{"formula": "HfSiC₂", "sg": "R3m", "xc": "DFT-PBEsol", "remark": "doubtful", "static dielectric constant": 17.2}
{"formula": "GeSi3O8", "sg": "Immm", "case": "+0.75% biaxial strain in the (001) plane", "xc": "DFT-PBEsol", "static dielectric constant": 11.9}